Simulation summary

SevenNet-l3i5 (machine-learned potential) run on yttrium scandium indium nitride (Y2ScInN4) in I4/mmm finished: ΔE_f = -1.23 eV/atom
rev-vdW-DF2 run on W3MoS2Se6 in P3m1 finished: ΔE_f = -0.69 eV/atom
PBEsol run on HfNi6Al intermetallic in P4/mmm (remark: doubtful: it includes the strain energy of another functional's geometry) finished: ΔE_f = -0.48 eV/atom
MACE-MPA-0 (machine-learned potential) run on LiNiSn2 in P-3m1 finished: ΔE_f = -0.24 eV/atom
LDA run on Ni4GeSi3 in R3 finished: ΔE_f = -0.41 eV/atom
LAK run on barium strontium titanium oxide (Ba2SrTi3O9) in Cmmm (remark: doubtful: it includes the strain energy of another functional's geometry) finished: ΔE_f = -3.48 eV/atom
PET-OMat-S (machine-learned potential) run on GaAlAsSb in P3m1 finished: ΔE_f = -0.24 eV/atom
PET-OMAD-S (machine-learned potential) run on mercury beryllium sulfide (HgBeS2) in P4/mmm finished: ΔE_f = -0.07 eV/atom
SevenNet-l3i5 (machine-learned potential) run on TiNi2Al in Fm-3m finished: ΔE_f = -0.65 eV/atom
PET-OMat-S (machine-learned potential) run on MnPtPdNi in Pmmm finished: ΔE_f = -0.25 eV/atom
WC run on ScCr2 intermetallic in P6_3/mmc finished: ΔE_f = 0.14 eV/atom
PBE run on calcium strontium niobium oxide (CaSrNb2O6) in P4/mmm (remark: doubtful: it includes the strain energy of another functional's geometry) finished: ΔE_f = -2.75 eV/atom